Simulation summary

[binary-encounter-Bethe (BEB) theory on Hartree-Fock orbitals with an ωB97M-V threshold] gaseous SnH3(SH), name: trihydrido(sulfanyl)tin (remark: not checked against measurements): total electron ionization cross section at 10 eV = 0.0795 Å², total electron ionization cross section at 12 eV = 0.548 Å², total electron ionization cross section at 15 eV = 2.02 Å², total electron ionization cross section at 20 eV = 4.48 Å², total electron ionization cross section at 30 eV = 7.44 Å², total electron ionization cross section at 50 eV = 9.19 Å²
[RPBE//rev-vdW-DF2] the reaction MoO2(acac)2(g) + 12/7 Al(CH3)3(g) → Mo(s) + 12/7 Al(acac)(CH3)2(g) + 2/7 Hacac(g) + 3/7 CHCCCH(g) + 2 H2O(g), Hacac: acetylacetone (enol), acac: acetylacetonate (remark: this method missed its lab check, putting depositions too far uphill): reaction energy without zero-point or thermal corrections = -0.33 eV, thermodynamic driving force as ΔG of reaction at 200 °C, each gas at 1 bar = -1.34 eV, thermodynamic driving force as ΔG of reaction at 300 °C, each gas at 1 bar = -1.55 eV, thermodynamic driving force as ΔG of reaction at 400 °C, each gas at 1 bar = -1.76 eV
[r2SCAN+rVV10] bare CuO(111) surface, reaction Cu(hfac)* + Hhfac(g) → Cu(hfac)2* + H* (on O) at a top Cu atom (originally bonded to 3 O), surface unit cell of 1.39 nm² (remark: not checked against measurements; a state may be metastable; crowded by its periodic images; r2SCAN+rVV10 distorts this crystal's cell): ligand uptake energy (negative = exothermic) = -1.36 eV
[LC-ωPBE-D3(BJ)/SMD//B3LYP-D4] the aqueous cleavage of the Si-C bond of Si(OSiH3)3-CH3 (a cluster model of a low-k organosilicate) by H3PO4, 3 further explicit waters, etchant at 1 mol/L, direct path with no adduct (remark: this method missed its lab check): ΔG of the reactant complex vs. separated reactants (25 °C) = 29.2 kJ mol⁻¹, Gibbs energy of the transition state relative to the separated reactants (Si-O forms, Si-C breaks and 2 H transfers, 25 °C) = 189.5 kJ/mol, ΔG(separated reactants → product complex) at 25 °C = -69.7 kJ mol⁻¹
[r2SCAN+rVV10] SiMe3(NEt2) adsorbed on amorphous HfO2 with 6.7 OH per nm², not dissociated, surface concentration 0.84E14 cm-2 (remark: one small patch, and a learned potential made the glass): shortest H-Hf bond length between adsorbate and surface = 2.71 Å, d_min(H···N) for O-H···N hydrogen bonds donated by the surface = 1.88 Å, largest change in Si-N bond length on adsorption = 0.040 Å, largest change in C-N bond length on adsorption = 0.020 Å
[DFT (PBEsol)] perovskite-type LaYbO₃, relaxed to zero stress, Pnma symmetry, referred to the pseudocubic cell with a ≤ b ≤ c (remark: the same calculation in r2SCAN+rVV10 missed its lab check): ω_soft (E ∥ a) = 126 1/cm, soft-mode frequency ωs in the b direction = 126 1/cm, soft-mode frequency ωs in the c direction = 80 1/cm, relative weight of the soft mode in the phonon part of the permittivity (E ∥ a) = 0.21, relative weight of the soft mode in the phonon part of the permittivity (E ∥ b) = 0.21, relative contribution of the soft mode to the lattice dielectric constant along c = 0.53
[r2SCAN meta-GGA] amorphous oxide with a metal composition of In:Ga:Zn = 2:2:1, O atom (bonded to 2 Ga and 1 Zn; 2.91 Å from the defect) at interstitial H (charge +1; as a hydroxyl; nearest metals Zn at 2.3 Å, Zn at 2.5 Å, In at 2.7 Å, Ga at 2.9 Å and Ga at 3.0 Å) (remark: such values missed their lab check; a learned potential made the glass; includes a lasting rearrangement of the glass): C_Q(¹⁷O) = 5.77 MHz, EFG asymmetry parameter η = 0.29
[r2SCAN meta-GGA] low-density non-crystalline InGaZnO₄ (mass density 5.53 g/cm³), O atom (bonded to 1 In and 2 Ga; 2.89 Å from the defect) at an O vacancy holding one H (charge -1; as H on metal; the missing O was bonded to 1 In, 1 Ga and 1 Zn; nearest metals Ga at 1.8 Å, Zn at 1.9 Å, In at 2.6 Å, Ga at 2.8 Å and Ga at 3.4 Å) (remark: such values missed their lab check; a learned potential made the glass; metals trap two of the electrons, and in HSE06 such forms are almost never as stable as charge +1): C_Q(¹⁷O) = 6.13 MHz, EFG asymmetry parameter η = 0.14
[r2SCAN-D4//ωB97X-D3(BJ)] gas-phase dissociative electron attachment e⁻ + HfEtCl → HfEt⁻ + Cl (remark: not checked against measurements; the spin-orbit correction may lower a closed shell slightly too much): Eth (thermochemical, 0 K) = 5.09 eV
[a collision-limit estimate on r2SCAN-D4//PBE0-D3(BJ)] gas-phase reaction TaI5 → TaI4 + I (remark: not checked against measurements): log10 of the upper-bound first-order rate constant (s⁻¹) in the high-pressure limit at 200 °C = -3.3, log10 of the upper-bound first-order rate constant (s⁻¹) in the high-pressure limit at 300 °C = 0.3, log10 of the upper-bound first-order rate constant (s⁻¹) in the high-pressure limit at 400 °C = 2.8
[r2SCAN+rVV10//rev-vdW-DF2] solid Zn(tmeda)ICl, molecular crystal, space group C2/c, 4 formula units per primitive cell (remark: the same calculation in rev-vdW-DF2 missed its lab check on differences between like compounds): static-lattice sublimation energy = 134.8 kJ mol⁻¹, heat of sublimation at 298 K (approximated as static energy − 2RT) = 129.9 kJ mol⁻¹
[PBEsol on HSE06 geometries] GaN, nitrogen-on-gallium antisite, charge +3, spin 1/2, about Cs symmetry, nucleus: Ga with 4 N at 1.92 to 1.95 Å, 1.92 Å from the atom with the most spin, mean of 2 alike: ⁶⁹Ga quadrupole coupling constant = -9.67 MHz, local spin population from Voronoi analysis = -0.001 electrons
[r2SCAN-D4//ωB97X-D3(BJ)] dissociative electron capture by Rh(OH) to form Rh + OH⁻ in the gas phase (remark: not checked against measurements; a ground state's spin is unsure; an atom's spin-orbit lowering may be too small): Eth (thermochemical, 0 K) = 1.44 eV
[ωB97M-V/SMD//B3LYP-D4 with 12 explicit outer waters] the aqueous equilibrium [In(H2O)6]³⁺ + C2H6O7P2²⁻ ⇌ [In(C2H6O7P2)(H2O)4]⁺ + 2 H2O, ligand, in any protonation state: 1-hydroxyethane-1,1-diphosphonate (remark: this method missed its lab check; the method's mean absolute error on like measurements is 1.8 log units): log stability constant (log₁₀ K) at 25 °C = 10.3, standard reaction Gibbs energy at 25 °C = -58.9 kJ mol⁻¹
[ωB97M-V//ωB97X-D3(BJ)] gas-phase dissociation ScCl3(OMe2)⁻ → ScCl2(OMe2)⁻ + Cl (remark: not checked against measurements; a ground state's spin is unsure; spin-contaminated): ΔE of dissociation at 0 K = 5.73 eV
[RPBE//rev-vdW-DF2] decomposition of adsorbed RuCl(CO) to adsorbed RuCl and adsorbed CO on the Ru(0001) surface: forward barrier Ea,fwd, referenced to the adsorbed reactant = 0.53 eV
[CCSD(T)//ωB97X-D3(BJ)] gas-phase dissociative ionization e⁻ + GeMe3(vinyl) → GeMe2(vinyl) + CH3⁺ + 2 e⁻ (remark: not checked against measurements): Eth (thermochemical, 0 K) = 13.23 eV
[HSE06 hybrid DFT] single O₂ molecule in an interstitial position in amorphous 1:3 In-Zn oxide, at a site beside a void where it rests at charge 0 as a triplet O2 molecule, with O bonded to Zn at 2.36 Å, and O bonded to Zn at 2.31 Å (remark: a learned potential made the glass; not checked against measurements, and a related check on crystals missed; one site in one model): Ec − ε(−1/−2) = 0.56 eV
[RPBE//r2SCAN+rVV10] Si(001)-(2×1)-H surface, reaction Si3H8(g) + H* → SiH3* + Si2H6(g) (exchange with a surface group; the molecule's Si atom gives one of its own H atoms to the leaving group, and takes the surface's) at a surface Ge atom next to Si, surface cell area 2.36 nm² (remark: not checked against measurements): E_ads before reaction (negative = bound) = 0.37 eV, reaction energy after desorption of the gaseous product, relative to the separated reactants = -0.19 eV, reaction energy ΔE, separated reactants → adsorbed products (before desorption) = 0.24 eV, desorption energy of the gas-phase product = -0.43 eV
[LAK on r2SCAN geometries] GaAs (F-43m) with S replacing 3.7% of the As atoms (8.1×10²⁰ cm⁻³), periodic neutral impurities, r2SCAN lattice of the undoped host, spin-orbit coupling neglected (remark: not checked against measurements; the Fermi level is uncertain; the sampled k-points may miss some valleys): Fermi energy measured from the bottom of the conduction band = 0.805 eV
[DFT (PBEsol)] polar orthorhombic (Pca21) HfO2 with Sm on 6.25% of the cation sites and compensating vacancies on 1.56% of the O sites, stress-free, one quasi-random Hf30Sm2O63 cell (remark: not checked against measurements): B_VRH = 208 GPa, shear modulus (Voigt–Reuss–Hill average) = 102 GPa
[optB88-vdW//rev-vdW-DF2] the reaction Al(iPr-amd)(C2H5)* → Al(iPr-amd)* + C2H5* on Al/Co-terminated CoAl(110), iPr-amd: N,N'-diisopropylacetamidinate (remark: the same calculation in rev-vdW-DF2 missed its lab check): forward barrier Ea,fwd, referenced to the adsorbed reactant = 0.24 eV
[harmonic transition-state theory on rev-vdW-DF2] the reaction cyclo[CCCH2CH2CCCH2CH]* + O* → cyclo[CCCH2CHCCCHCH2]* + OH* on Rh(211) (remark: this method missed its lab check on barriers): log₁₀(k1/s⁻¹), forward step, per site with θ = 1 for each adsorbed reactant, T = 200 °C = 0.0, log₁₀(k1/s⁻¹), forward step, per site with θ = 1 for each adsorbed reactant, T = 300 °C = 2.3, log₁₀(k1/s⁻¹), forward step, per site with θ = 1 for each adsorbed reactant, T = 400 °C = 3.9, log10(k_rev/s⁻¹) at 300 °C, per site at unit coverages = 0.3
[r2SCAN meta-GGA] Si, rhodium interstitial, spin state with total moment 2 μB for defect charge +1 and 1 μB for defect charge 0 (remark: such barriers missed their lab check, and real ones can be far lower): classical barrier for hole capture at charge state 0 (configuration-coordinate diagram) = 0.00 eV, Marcus barrier for valence-band hole capture by the 0 charge state = 0.00 eV
[r2SCAN+rVV10] organosilicate glass (SiCOH) with two methyl groups to three Si (modelled as Si27C18O45H54), reaction Si-CH3 + H2 → Si-H + CH4 of one molecule with one Si-CH3 bond, at one 1.84 Å bond picked for a low transition state, with the attacked Si bonded to 3 O and 1 C, and the leaving C to 3 H and 1 Si at angles of 110°, 111° and 112° to the bond, in the product (remark: the glass is a bond-switching model): Bader charge on the attacked Si atom = 3.12 e, Bader charge on the attacking H atom of the molecule = -0.66 e
[RPBE-D3//r2SCAN+rVV10] Si2H6 adsorbed on 4H-SiC(0001), with one OH on each top Si atom, coverage 1.02 per nm², intact (remark: not checked against measurements; an idealized termination): adsorption energy E_ads (negative = exothermic) = -0.27 eV
[LC-ωPBE-D3(BJ)/SMD//B3LYP-D4 with no outer waters and a literature proton hydration energy] acid dissociation [NbO(O₂)(OH)(H₂O)₃] ⇌ [NbO(O₂)(OH)₂(H₂O)₂]⁻ + H⁺ in water, ligand, in any protonation state: peroxide (remark: the same calculation in ωB97M-V/SMD missed its lab check; the method's mean absolute error on like measurements is 4.1 log units): pKa (25 °C) = 6.1
[HSE06 ΔSCF] amorphous Al2O3 on bixbyite In2O3(001), O atom (bonded to 2 Al at 1.93 to 1.98 Å and 2 In at 2.14 to 2.17 Å; at the interface) in a stack (remark: atoms' shifts narrowly missed their lab check; one small model of the interface): core-level O 1s binding-energy shift (relative to the mean line inside the bixbyite In2O3) = 0.63 eV
[HSE06 (relaxed in HSE06)] O_i defect in amorphous Ga-Zn oxide, cation ratio Ga:Zn = 1:5, site mean (remark: a learned potential made the glass; not checked against measurements, and a related check on crystals missed): effective electron correlation energy (U) = -0.72 eV
[LC-ωPBE-D3(BJ)/SMD//B3LYP-D4] process NH₃ + Sn(OH)₃(OSn(OH)₃) → Sn(OH)₃(NH₂) + Sn(OH)₄ in the aqueous phase, 1 M in pure H2O, no dissociation, no explicit solvent waters (remark: checked against only a few measurements): ΔG of reaction (25 °C) = 8.0 kJ mol⁻¹
[rev-vdW-DF2] Mo substituting for one Si atom in the top layer of the Co/Si-terminated CoSi(100) surface (remark: this method missed its lab check on pure metals): energy of the impurity at this site relative to the same kind of site 4.4 Å deep (negative means more stable here) = -0.07 eV
[PBE0-D3(BJ)//ωB97X-D3(BJ)] gaseous LaMe, name: methyllanthanum (remark: not checked against measurements; not a one-electron transition, so may not be a spectrum's first strong band): vertical ionisation energy (VIE) = 5.41 eV